formula; space group; case; functional; remark; highest Γ-point phonon frequency [1/cm]
Li₂RhGa; F-43m; under biaxial strain of +2.4% in the (001) plane, other dimensions fixed; rev-vdW-DF2; without LO-TO splitting; 414
HfFe2In; P4/mmm; -; MACE-MPA-0 (machine-learned potential); without LO-TO splitting; 218
K₅HBr₄; R-3m; -; DFT (PBEsol); without LO-TO splitting; 607
In₆AlP₅Sb₂; R3m; -; MACE-MPA-0+D3(BJ) (machine-learned potential); without LO-TO splitting; 335